Calculated properties

Zr2AuH2 (space group I4/mmm) by r2SCAN -> width of the spectral range with hyperbolic behavior 0.00 eV, chroma 8, lightness L* 70, a* value 8, yellowness (b*) -1, minimum plasma energy over polarizations 4.06 eV
LuMo6S8 (space group R-3) by r2SCAN -> width of the spectral range with hyperbolic behavior 0.00 eV, chroma 7, lightness L* 74, a* value 0.00, yellowness (b*) 7, minimum plasma energy over polarizations 0.99 eV
RbBiO3 (space group Pm-3m) by r2SCAN -> width of the spectral range with hyperbolic behavior 0.00 eV, chroma 15, lightness L* 52, a* value -14, yellowness (b*) 4, minimum plasma energy over polarizations 2.51 eV
MgPd2Tl (space group Fm-3m) by r2SCAN -> width of the spectral range with hyperbolic behavior 0.00 eV, chroma 24, lightness L* 76, a* value 12, yellowness (b*) 21, minimum plasma energy over polarizations 7.44 eV
B2 SrCd by r2SCAN -> width of the spectral range with hyperbolic behavior 0.00 eV, chroma 2, lightness L* 82, a* value -2, yellowness (b*) 1, minimum plasma energy over polarizations 5.19 eV
SrPd2Si2 (space group I4/mmm) by r2SCAN -> width of the spectral range with hyperbolic behavior 0.00 eV, chroma 20, lightness L* 80, a* value 2, yellowness (b*) 20, minimum plasma energy over polarizations 5.30 eV
LiLaSn2 (space group Cmcm) by r2SCAN -> width of the spectral range with hyperbolic behavior 0.00 eV, chroma 3, lightness L* 75, a* value 2, yellowness (b*) -2, minimum plasma energy over polarizations 1.70 eV
CrB-type SrSi by r2SCAN -> width of the spectral range with hyperbolic behavior 0.00 eV, chroma 7, lightness L* 69, a* value -6, yellowness (b*) 3, minimum plasma energy over polarizations 1.54 eV
Zr2Si2AsTe (space group P4mm) by r2SCAN+rVV10 -> width of the spectral range with hyperbolic behavior 0.00 eV, chroma 3, lightness L* 76, a* value 3, yellowness (b*) 0.00, minimum plasma energy over polarizations 2.21 eV
SrPd (space group Pm-3m) by r2SCAN -> width of the spectral range with hyperbolic behavior 0.00 eV, chroma 10, lightness L* 82, a* value -3, yellowness (b*) 10, minimum plasma energy over polarizations 3.27 eV
Li5Hg3 (space group P63/mcm) by r2SCAN -> width of the spectral range with hyperbolic behavior 0.00 eV, chroma 3, lightness L* 94, a* value -2, yellowness (b*) 3, minimum plasma energy over polarizations 4.80 eV
BaMg2Cd4 (space group I4/mmm) by r2SCAN+rVV10 -> width of the spectral range with hyperbolic behavior 0.00 eV, chroma 2, lightness L* 88, a* value -1, yellowness (b*) 2, minimum plasma energy over polarizations 4.45 eV
YPdIn2 (space group Cmcm) by r2SCAN -> width of the spectral range with hyperbolic behavior 0.00 eV, chroma 2, lightness L* 77, a* value 2, yellowness (b*) 1, minimum plasma energy over polarizations 3.26 eV
SrPtCd2 (space group Cmcm) by r2SCAN -> width of the spectral range with hyperbolic behavior 0.00 eV, chroma 9, lightness L* 82, a* value 1, yellowness (b*) 9, minimum plasma energy over polarizations 3.29 eV
Zr3NiO (space group Cmcm) by r2SCAN -> width of the spectral range with hyperbolic behavior 0.00 eV, chroma 6, lightness L* 78, a* value 2, yellowness (b*) 5, minimum plasma energy over polarizations 2.92 eV
Ca2ThS3 (space group P-3m1) by r2SCAN -> width of the spectral range with hyperbolic behavior 0.79 eV, chroma 14, lightness L* 49, a* value 14, yellowness (b*) -2, minimum plasma energy over polarizations 0.73 eV